At the r2SCAN+rVV10 level, the reaction O-H* + Hf(NEtMe)4 → O-Hf(NEtMe)3* + HNEtMe (first ligand exchange) on hydroxylated monoclinic ZrO2(001), with 7.5 bridging OH per nm² (1.07 nm² supercell) shows an outward dipole of the supercell after the reaction and removal of any gaseous by-product, minus that of the pre-reaction surface of 0.47 e Å.

At the ωB97M-V/C-PCM//B3LYP-D4 level, the Ge(SiH3)(OH)2-SiH3 + H2O2 reaction in water (Ge–Si bond oxidation, cluster model of SiGe) (reactants plus 4 explicit H2O, etchant conc. 1 M, multistep oxidative route) (remark: this method missed its lab check) shows a complexation free energy at 25 °C (reactant complex minus separated reactants) of 12.3 kJ mol⁻¹, a ΔG(INT) vs. separated reactants (bond intact, 25 °C) of 71.4 kJ mol⁻¹, a Gibbs energy of the second transition state relative to the separated reactants (Ge-O forms, Ge-Si breaks, O-O breaks and 3 H transfers, 25 °C) of 94.9 kJ/mol and a Gibbs free energy change from the separated reactants to the product complex at 25 °C of -445.2 kJ mol⁻¹.

At the rev-vdW-DF2 level, CNH adsorbed on the Si-terminated NiSi2(111) surface shows a total net Bader charge summed over the adsorbate atoms of -1.89 e, a ΔΦ_ads at an area of 1.15 nm² per adsorbate of -0.24 eV and a highest adsorbate normal-mode frequency (harmonic approximation) of 3421 cm-1.

At the HSE06 (partly with r2SCAN force constants) + T-matrix and Boltzmann transport level, a Cu_i center in zincblende BAs (charge state +1, free-carrier scattering neglected, defect concentration 1 × 10²⁰ cm⁻³) (remark: the same calculation in r2SCAN missed its lab check on dopants that give free carriers) shows a mode-averaged phonon-defect scattering rate at ν = 1.5 THz of 0.35 ns⁻¹, a mode-averaged phonon-defect scattering rate at ν = 2 THz of 1.7 ns⁻¹, a mode-averaged phonon-defect scattering rate at ν = 3 THz of 67 ns⁻¹, a mode-averaged phonon-defect scattering rate at ν = 4 THz of 87 ns⁻¹, a mode-averaged phonon-defect scattering rate at ν = 6 THz of 56 ns⁻¹ and a mode-averaged phonon-defect scattering rate at ν = 8 THz of 38 ns⁻¹.